adsorbed Ta(C2H5)I4 + adsorbed H → adsorbed TaI4 + adsorbed C2H6 on Al-terminated Al3Ta(110) by rev-vdW-DF2 -> Ta-C distance in the transition state (breaking bond) 2.55 Å, C-H distance in the transition state (forming bond) 1.46 Å, magnitude of the transition state's imaginary frequency (rigid slab) 877 cm-1, net Bader charge on the adsorbate in the transition state -1.84 e, zero-point correction to the forward barrier 0.04 eV
the reaction Ta(CH3)3* → Ta(CH3)2* + CH3* on Si-terminated TaSi2(10-12) by rev-vdW-DF2 -> Ta-C distance in the transition state (breaking bond) 3.57 Å, magnitude of the transition state's imaginary frequency (rigid slab) 100 cm-1, net Bader charge on the adsorbate in the transition state -0.03 e, zero-point correction to the forward barrier -0.04 eV